First-principles data

a-In-Zn-O (cation ratio In:Zn = 1:1), O atom (bonded to 1 In and 2 Zn; 2.94 Å from the defect) at interstitial H (charge +1; as a hydroxyl; nearest metals In at 2.6 Å, Zn at 2.6 Å, In at 2.7 Å, In at 2.9 Å and In at 3.0 Å); r²SCAN (remark: not checked against measurements; a learned potential made the glass; includes a lasting rearrangement of the glass; without the cell's charged background, about 0.2 eV higher per unit of positive charge; with the core hole its sign may differ); initial-state O 1s core-level shift (CLS) from the mean O binding energy in the defect-free film: -0.36 eV; initial-state oxygen 1s core-electron binding energy minus that of the same atom without the defect: 0.15 eV
amorphous-phase In₂O₃, O atom (bonded to 4 In; 3.19 Å from the defect) at an O vacancy (charge 0; the missing O was bonded to 3 In; nearest metals In at 1.5 Å, In at 1.8 Å, In at 3.0 Å, In at 3.6 Å and In at 3.7 Å); r²SCAN (remark: not checked against measurements; a learned potential made the glass; with the core hole its sign may differ); initial-state O 1s core-level shift (CLS) from the mean O binding energy in the defect-free film: -0.15 eV; initial-state oxygen 1s core-electron binding energy minus that of the same atom without the defect: 0.03 eV
amorphous In-Ga-Zn oxide (In:Ga:Zn = 2:2:1), O atom (bonded to 1 In, 2 Ga and 1 Zn; to 1 In, 1 Ga and 1 Zn without the defect; 3.81 Å from the defect) at interstitial H (charge +1; as a hydroxyl; nearest metals Ga at 2.3 Å, Ga at 2.3 Å, Zn at 2.4 Å, Zn at 2.5 Å and In at 2.6 Å); r²SCAN (remark: not checked against measurements; a learned potential made the glass; includes a lasting rearrangement of the glass; without the cell's charged background, about 0.2 eV higher per unit of positive charge; with the core hole its sign may differ); initial-state O 1s core-level shift (CLS) from the mean O binding energy in the defect-free film: 0.79 eV; initial-state oxygen 1s core-electron binding energy minus that of the same atom without the defect: 0.71 eV
amorphous InGaZnO₄ cooled from the melt at 3 K/ps, O atom (bonded to 1 Ga and 3 Zn; 3.93 Å from the defect) at interstitial H (charge +1; as a hydroxyl; nearest metals Zn at 2.4 Å, In at 2.6 Å, In at 2.7 Å, Zn at 2.9 Å and Zn at 3.0 Å); r²SCAN (remark: not checked against measurements; a learned potential made the glass; without the cell's charged background, about 0.2 eV higher per unit of positive charge; with the core hole its sign may differ); initial-state O 1s core-level shift (CLS) from the mean O binding energy in the defect-free film: -0.41 eV; initial-state oxygen 1s core-electron binding energy minus that of the same atom without the defect: -0.01 eV
In-Ga-Zn oxide (amorphous, 2:1:3 metal atomic ratio), O atom (bonded to 1 Ga and 2 Zn; to 1 In, 1 Ga and 1 Zn without the defect; 2.42 Å from the defect) at interstitial H (charge -1; as H on metal; nearest metals In at 1.7 Å, Ga at 2.6 Å, Zn at 2.7 Å, Ga at 2.8 Å and Zn at 3.1 Å); r²SCAN (remark: not checked against measurements; a learned potential made the glass; usually not the lowest form at this charge; includes a lasting rearrangement of the glass; without the cell's charged background, about 0.2 eV higher per unit of positive charge; with the core hole its sign may differ); initial-state O 1s core-level shift (CLS) from the mean O binding energy in the defect-free film: -0.40 eV; initial-state oxygen 1s core-electron binding energy minus that of the same atom without the defect: -0.17 eV
In-Ga-Zn oxide (amorphous, 5:1:3 metal atomic ratio), O atom (neighbours Zn at 1.92 Å (which has 4 O), Ga at 1.94 Å (5 O), In at 2.19 Å (5 O), In at 2.35 Å (6 O); 3.21 Å from the defect) at an O vacancy (charge +2; the missing O was bonded to 1 Ga and 2 Zn; nearest metals Zn at 2.4 Å, Ga at 2.5 Å, Zn at 2.7 Å, Zn at 3.0 Å and Zn at 3.4 Å); r²SCAN (remark: not checked against measurements; a learned potential made the glass; includes a lasting rearrangement of the glass; without the cell's charged background, about 0.2 eV higher per unit of positive charge; with the core hole its sign may differ); initial-state O 1s core-level shift (CLS) from the mean O binding energy in the defect-free film: 0.25 eV; initial-state oxygen 1s core-electron binding energy minus that of the same atom without the defect: -0.54 eV
In-Ga-Zn oxide (amorphous, 2:1:2 metal atomic ratio), O atom (bonded to 2 Ga and 2 Zn; 2.64 Å from the defect) at an O vacancy holding one H (charge +1; as H on metal; the missing O was bonded to 1 In and 2 Ga; nearest metals Ga at 2.1 Å, Ga at 2.4 Å, In at 2.7 Å, Zn at 3.2 Å and Zn at 3.2 Å); r²SCAN (remark: not checked against measurements; a learned potential made the glass; without the cell's charged background, about 0.2 eV higher per unit of positive charge; with the core hole its sign may differ); initial-state O 1s core-level shift (CLS) from the mean O binding energy in the defect-free film: 0.63 eV; initial-state oxygen 1s core-electron binding energy minus that of the same atom without the defect: 0.22 eV
amorphous In-Ga oxide (In:Ga = 1:1), O atom (bonded to 1 In and 2 Ga; to 1 In and 3 Ga without the defect; 2.71 Å from the defect) at an O vacancy holding one H (charge +1; as H on metal; the missing O was bonded to 1 In and 2 Ga; nearest metals Ga at 1.7 Å, In at 2.2 Å, Ga at 2.8 Å, In at 3.4 Å and Ga at 3.6 Å); r²SCAN (remark: not checked against measurements; a learned potential made the glass; includes a lasting rearrangement of the glass; without the cell's charged background, about 0.2 eV higher per unit of positive charge; with the core hole its sign may differ); initial-state O 1s core-level shift (CLS) from the mean O binding energy in the defect-free film: 0.44 eV; initial-state oxygen 1s core-electron binding energy minus that of the same atom without the defect: 0.16 eV